Simulation summary

W2C in No. 140 was studied in HSE06, where its computed band gap equals 0.0 eV. When W2C (orthorhombic, Pbcn) is measured, the band gap is 0 eV (metallic, no gap).

AlGa3N2P2 in No. 160 was studied in HSE06, where its computed band gap equals 0.0 eV.

Cu3Ir in No. 194 was studied in PBEsol, where its computed band gap equals 0.0 eV.

Within HISS+SOC, Ge5SSeTe3 in No. 8 ((001)-plane biaxial strain: +2%, cell clamped out of plane) is found to have a computed band gap of 0.6 eV.

Within rVV10, SnGeSb2Se5 in No. 160 (remark: doubtful: the gap is so narrow that the bands may be crossed or inverted) is found to have a computed band gap of 0.0 eV.

BiCa2Sb2 in No. 71 was studied in optB86b-vdW, where its computed band gap equals 0.0 eV.

Cu2InYO4 in No. 166 (superlattice with 2/2 periodicity) was studied in GW (G0W0 from PBEsol), where its computed band gap equals 1.6 eV.

Within HISS, H in I4/mmm is found to have a computed band gap of 11.3 eV. In the lab, H2 (solid, P63/mmc) shows an optical gap of 11.1 eV (solid hydrogen, absorption edge, approximate).

Ag3CuTi2 in No. 187 was studied in HSE06, where its computed band gap equals 0.0 eV.

Ac4N2TeSeI2 in No. 8 was studied in M08-SO, where its computed band gap equals 3.2 eV.

Hf2N in No. 164 was studied in vdW-DF-cx, where its computed band gap equals 0.0 eV.

WPb3O6 in No. 12 was studied in HSE06, where its computed band gap equals 2.7 eV.